Simulation summary

HSE06 run on O-deficient site (V_O) with 2 H added, close to the a-La₂O₃/a-HfO₂ interface, 0.5 Å into the amorphous HfO2 from interface 1 (remark: one site in one model; not checked against measurements) finished: Eb (positive = bound) vs. 2 isolated interstitial H atoms 3.5 Å into a-HfO₂, EF at the CBM of a-La₂O₃ = -0.06 eV